formula & symmetry & case & method & remark & result \\
\hline
interstitial B at the Σ7 (321)[-111] symmetric tilt grain boundary in CsCl-type NiAl & - & solute concentration per unit boundary area: 1.09 nm⁻² & r²SCAN + Landauer transport & this method missed its lab check on pure metals' clean boundaries; may not be converged & specific resistance added to the clean boundary's 0.053 fΩ m²; specific resistance 0.793 fΩ m²; mean electron reflection probability 45.3 %; Landauer conductance per area 0.5712 ×10¹⁵ S/m² \\
C-covered CoAl(110) surface with Al/Co termination (atomic C adlayer) & - & in-plane cell area 0.91 nm² & RPBE//rev-vdW-DF2 & not checked against measurements & mean formation energy per adsorbate (1.1 per nm², against CH4(g) and H2(g)) 1.95 eV; mean formation energy per adsorbate (4.4 per nm², against CH4(g) and H2(g)) 2.03 eV; mean formation energy per adsorbate (5.5 per nm², against CH4(g) and H2(g)) 2.29 eV; mean formation energy per adsorbate (6.6 per nm², against CH4(g) and H2(g)) 2.45 eV \\
hexagonal Co & P63/mmc, No. 194 & point defect B_i, FM order, global-minimum site, CN(B–Co) = 6 & RPBE & rough, from a coarse k-mesh & relaxation volume 8.2 Å³ \\
the aqueous cleavage of the Ge-H bond of GeH(GeH3)2-H (a cluster model of germanium) by H2F3⁻ & - & 3 further explicit waters, etchant at 1 mol/L, direct path with no adduct & LC-ωPBE-D3(BJ)/SMD//B3LYP-D4 & this method missed its lab check; the change with temperature is unreliable; ωB97M-V's barriers for Ge and SiGe are far above those from measured etch rates & log10 of the Eyring rate per bond in s⁻¹ (80 °C, 1 mol/L of etchant) -9.5 \\
amorphous oxide with a metal composition of In:Ga:Zn = 1:1:2 & - & O atom (neighbours Ga at 1.89 Å (which has 3 O), Zn at 1.98 Å (4 O), Zn at 2.07 Å (4 O), In at 2.27 Å (6 O); 2.43 Å from the defect) at an O vacancy (charge 0; the missing O was bonded to 2 Ga and 1 Zn; nearest metals Ga at 1.4 Å, Ga at 1.4 Å, Zn at 2.1 Å, In at 3.1 Å and Zn at 3.2 Å) & r²SCAN ΔSCF & not checked against measurements; a learned potential made the glass & core-level O 1s binding-energy shift (relative to its element's mean in the defect-free film) 0.24 eV \\
Ir(CH2CHCH2)3* dissociation to Ir(CH2CHCH2)2(CH2CCH2)* + H* on Si-terminated IrSi(011) (cell axes ordered b < a < c) & - & - & rev-vdW-DF2 & this method missed its lab check & activation barrier from the adsorbed reactant 1.31 eV; energy of the transition state relative to the gas-phase reactant -0.99 eV \\
gaseous OsI4 & - & name: osmium tetraiodide & CCSD(T)//ωB97X-D3(BJ) & not checked against measurements; the ion may have a lower form & adiabatic ionization energy 8.04 eV \\
tetragonal Ti2N & P42/mnm, No. 136 & F trapped at a vacancy of Ti & PBEsol on rescaled r²SCAN geometries & not checked against measurements & log10 of the vacancies per host atom needed to trap half of the F (100 °C) -18.7; log10 of the vacancies per host atom needed to trap half of the F (400 °C) -10.5; log10 of the vacancies per host atom needed to trap half of the F (800 °C) -6.8 \\
amorphous SiO2 surface with 4.1 OH nm⁻² & - & etch step (*O)SiF3 + HF(g) + HF(g) → *OH + HF(g) + SiF4(g) (HF breaking the last Si-O back bond, with a second HF as the proton's relay; once the site has reacted with 2 HF), four-coordinate silicon site, initial bond distances 1.57, 1.57 and 1.57 Å to fluorine and 1.59 Å to oxygen, 1.45 nm² cell & HSE06-D3(BJ)//r²SCAN+rVV10 & not checked against measurements; one patch of a glass that a learned potential made; one site of one small amorphous model; the surface is metastable, as it has a lower form & co-adsorption energy of both molecules before reaction (negative if bound) -1.28 eV; reaction energy (from the separated reactants to the separated products) -0.02 eV; reaction energy (from the separated reactants to the separated products, at the best site found) -0.02 eV; reaction energy (from the separated reactants to the adsorbed products, before desorption) -0.56 eV; desorption energy of both gaseous products 0.54 eV \\
wurtzite ZnO doped with 33.3% Mg on the cation sites & - & σ = 0, single SQS configuration, Zn32Mg16O48 & LDA & the same calculation in r2SCAN+rVV10 missed its lab check & optical permittivity perpendicular to c 4.00; optical permittivity along c 4.09 \\
P21/c ZrO2 with 3.12% of the cations replaced by Ba, charge-balanced by O vacancies at 1.56% site concentration & - & +3% biaxial strain relative to the polar phase's (111) plane, lowest-energy orientation for this phase, one Zr31BaO63 SQS cell & r2SCAN & not checked against measurements & energy relative to the polar Pca21 film -42.3 meV per formula unit \\
amorphous carbon-doped silicon oxide (SiCOH) with a methyl/Si molar ratio of two thirds (represented by Si27C18O45H54) & - & reaction Si-CH3 + NH3 → Si-NH2 + CH4 of one molecule with one Si-CH3 bond, for one 1.83 Å Si–C bond selected for low transition-state energy, attacked Si coordinated by 3 O and 1 C, leaving C by 3 H and 1 Si, at 110°, 110° and 113° to the breaking bond & rev-vdW-DF2 on r²SCAN+rVV10 geometries & barely checked against measurements; the glass is a bond-switching model; probably about 0.2 eV too low, to judge by coupled cluster on molecules & transition-state energy (relative to the free gas and the empty glass) 1.77 eV; activation barrier (from the molecule's lowest state beside the bond) 1.37 eV \\
pristine Ru(0001) & - & reaction [C3H7O]* + Ru(EtCp)2 → EtCp* + [C3H7O]Ru(EtCp) (Ru(EtCp)2 = bis(ethylcyclopentadienyl)ruthenium) at a full inhibitor layer of isopropanol (bound by iPrOH → C3H7O* + ½ H2; 3.8 per nm²), surface cell area 1.57 nm², p = 10 Pa & transition-state theory on optB88-vdW//r²SCAN+rVV10 & not checked against measurements; from a constrained structure, not a true saddle; the products lie above the transition state; the separated products may be too high; the top may be a constrained point on the way into the layer; with estimated vibrations & log10 of the net rate per site in s⁻¹, ignoring competing reactions (150 °C) -20.0; log10 of the net rate per site in s⁻¹, ignoring competing reactions (250 °C) -15.5; log10 of the net rate per site in s⁻¹, ignoring competing reactions (350 °C) -12.6 \\
Si0.5Ge0.5(100), with OH on each dimer's Si and H on its Ge, on alternate sides of the row & - & band of the bend of GeH bonded to two Ge and Si (mixed with the bend of GeH bonded to Ge and two Si; 2 modes per cell), in-plane cell area of 1.2 nm² & r²SCAN+rVV10 & one random arrangement of the alloy & harmonic wavenumber (intensity-weighted mean) 556 cm-1; harmonic wavenumber with D in place of H 399 cm-1 \\
α-Ga2O3 & - & point defect Ni_Ga & DD-RSH-CAM & this method missed its lab check on levels & zero phonon line (electron capture at charge 0) 3.64 eV; relaxation energy (electron capture at charge 0) 1.00 eV; mean phonon energy (electron capture at charge 0) 78 meV; lower bound on the Huang Rhys factor (electron capture at charge 0) 13.0; classical barrier to nonradiative capture (electron capture at charge 0) 1.73 eV; emission peak if radiative (electron capture at charge 0) 2.64 eV \\
monoclinic (P21/c) HfO2 with Gd on 3.12% of the cation sites and Ta on 3.12% of the cation sites & - & stress-free, one quasi-random Hf30GdTaO64 cell & r²SCAN+rVV10 & - & effective coordination number of O 3.4; mean bond length of O 2.127 Å \\